- SSeZr (space group #74), (110) slab, film 5.3 angstroms in thickness: RPBE electron affinity (EA) 4.44 eV
- GaSb, (110) film, about 9 Å thick, with As for the outermost Sb: DFT-PBE electron affinity (EA) 3.94 eV
- MgSnN2 (magnesium tin nitride) (space group #160), (11-20) slab, film 6.8 angstroms in thickness: DFT-PBEsol electron affinity (EA) 4.70 eV
- SrSi2 (space group P4332), (001) surface, 4.9 Å film: optB86b-vdW (remark: doubtful: it includes the strain energy of another functional's geometry) specific surface energy 0.99 J/m2
- rhombohedral antimony (space group #166), neutral interstitial C, 32-atom simulation cell, with respect to the elemental phases: DFT (LDA) (remark: doubtful: it includes the strain energy of another functional's geometry) E_f 4.20 eV
- CrMo3N4 (space group #187): MACE-MPA-0 (machine-learned potential) atomic volume 9.6 Å³/atom
- ordered Hf0.75Zr0.25O2 (space group #10), neutral missing Hf atom (site 2 of 2), calculated in a cell of 24 atoms: DFT (r2SCAN) cell spin magnetic moment 4 μ_B, maximum atom-resolved spin moment 0.648 μ_B
- ordered Sn0.5Si0.5O2 (space group #31), (100) slab, film 8.9 angstroms in thickness: HSE06@PBE calculated band gap 2.23 eV
- C54 titanium digermanide, (100) slab, film 5.0 angstroms in thickness: MS2 DOS within ~0.2 eV of E_F 0.687 states/eV per atom
- Nb2AsP (space group Imm2): PET-MAD-S 1.6 (machine-learned potential) formation enthalpy -0.94 eV atom⁻¹
- In5GaP6 (space group P31m): PBE+D3 orientationally averaged effective hole mass (harmonic average) 0.136 m0
- 6H-SiC (space group P63mc), N substituting for C (site 3 of 3), 1 in 24: DFT (LDA) (remark: doubtful: it includes the strain energy of another functional's geometry) substitutional energy -0.93 eV
- CdS, (110) film, about 10 Å thick, with Se for the outermost S: HSE06@PBE ionisation energy 6.27 eV
- Ti2TaNbCo12 (space group I4/mmm): DFT-PBEsol DOS within ~0.4 eV of E_F 1.196 states/eV per atom, TiNbCo6–TiTaCo6 mixing energy (P4/mmm endmembers as reference) 0.048 meV per atom
- ordered BaGe0.5Si0.5 (space group #38): DFT-PBE DOS within ~0.4 eV of E_F 0.387 states/eV per atom
- In4P3As (space group R3m), neutral In-on-P antisite (site 1 of 3), 32-atom cell: DFT-PBE (remark: doubtful) cell spin magnetic moment 0.220 μ_B, maximum atom-resolved spin moment 0.030 μ_B
- Ge3S2Se2Sn (space group #6): MACE-MPA-0 (machine-learned potential) (remark: doubtful: it includes the strain energy of another functional's geometry) formation enthalpy -0.29 eV atom⁻¹
- zinc silicate-II, (110) slab, film 7.5 angstroms in thickness: DFT-PBEsol ionisation energy 7.67 eV
- MoS2Se2W (space group #187), F on the S site, site fraction 1/8: DFT (LDA) cell spin magnetic moment 0.996 μ_B, maximum atom-resolved spin moment 0.265 μ_B
- GeHfO8Si2 (space group #4): DFT (r2SCAN) (remark: doubtful: the cell and its end members may not have kept one structure) HfSiO4–GeSiO4 mixing energy (P21 endmembers as reference) 5.868 meV per atom
- Ge2N2O (space group #36): DFT (r2SCAN) CBM effective mass 0.32 m0
- AlO3Ti (space group #161): DFT-PBEsol atomic volume 9.5 Å³/atom
- CN2NbW2 (space group #187), neutral missing W atom, calculated in a cell of 24 atoms: DFT (LDA) DOS within ~0.4 eV of E_F 0.240 states/eV per atom
- Cu2InAlO4 (space group P2/m), neutral Cu vacancy (site 1 of 2), 32-atom cell, from the pure elements: vdW-DF E_f 1.05 eV
- SnSiGe2 (space group I-42d): PET-OMAD-S (machine-learned potential) atomic volume 24.5 Å³/atom
- CsErSSe3 (space group #39): DFT-PBEsol (remark: not the ground state) calculated band gap 0.00 eV
- Mo4Se7Te (space group P3m1), neutral Se vacancy (site 3 of 7), 48-atom cell: PBE+D3(BJ) calculated energy separation between the highest filled and lowest empty states 0.030 eV
- CoGa5Lu (space group #123), Sn on the Ga site (3-fold site), site fraction 1/20: DFT (r2SCAN) DOS within ~0.4 eV of E_F 0.304 states/eV per atom
- HgPbSTe (space group #160), Li on the Hg site, site fraction 1/8: DFT-PBE calculated energy separation between the highest filled and lowest empty states 0.000 eV
- TaNbN2 (space group Imm2), (100) surface, 5.9 Å film: PET-MAD-S 1.6 (machine-learned potential) specific surface energy 3.34 J/m2
- hcp aluminum: DFT-PBEsol cell parameter a 2.841 Å, cell parameter along the c axis 4.671 Å, crystallographic density D_x 2.746 g cm⁻³, mean nearest-neighbor separation 2.841 Å, shortest interatomic contact 2.841 Å [measured: Al (Fm-3m): density 2.699 g/cm³ (nominal density)]
- ordered Mg0.8Zn0.2O (space group #71), (001) slab, film 14.9 angstroms in thickness: DFT-PBEsol specific surface energy 2.33 J/m2